First-principles data

1. MoCl3, sheet, +1.2% biaxial strain in its plane: HSE06@PBE VBM depth below vacuum 5.89 eV
2. GeO, free-standing 2D crystal: PBE VBM depth below vacuum 5.60 eV
3. MoO$_{8}$V$_{2}$, free-standing 2D crystal, uniaxial ε = +1% along the shortest lattice translation: rSCAN (remark: doubtful) VBM depth below vacuum 8.80 eV
4. Sn3S4Se2, sheet, +1.5% biaxial strain in its plane: PBE (remark: doubtful) VBM depth below vacuum 6.24 eV
5. WPCl, sheet: HSE06@PBE (remark: doubtful: the step to a band edge, which was taken from another method's bands, may not hold here) VBM depth below vacuum 6.73 eV
6. GeSSe, free-standing 2D crystal: WC (remark: doubtful) VBM depth below vacuum 5.73 eV
7. B$_{2}$NP, free-standing 2D crystal, uniaxial ε = +0.8% along the shortest lattice translation: PBEsol VBM depth below vacuum 5.01 eV
8. WMoO6, sheet, -1% biaxial strain in its plane: HSE06 (remark: doubtful) VBM depth below vacuum 9.77 eV
9. MoS2, sheet: LDA VBM depth below vacuum 6.04 eV
10. Bi$_{3}$SbSe$_{6}$, free-standing 2D crystal, uniaxially strained in-plane by -1%, normal to a shortest lattice vector: rSCAN (remark: doubtful) VBM depth below vacuum 6.02 eV
11. ordered MoSe$_{1.5}$S$_{0.5}$, free-standing 2D crystal: PBE (remark: doubtful) VBM depth below vacuum 5.61 eV
12. SSc$_{2}$SeTe, free-standing 2D crystal: PBE+SOC (remark: doubtful) VBM depth below vacuum 5.29 eV
13. BiScSe$_{2}$Te, free-standing 2D crystal: PBE (remark: doubtful) VBM depth below vacuum 5.19 eV
14. Pd2TeSeS2, sheet, +1% biaxial strain in its plane: r2SCAN (remark: doubtful) VBM depth below vacuum 5.46 eV
15. ordered Mo$_{0.25}$W$_{0.75}$Se$_{2}$, free-standing 2D crystal, in-plane strain: +3%, biaxial: LAK VBM depth below vacuum 5.42 eV
16. GeSe, sheet: PBE VBM depth below vacuum 4.55 eV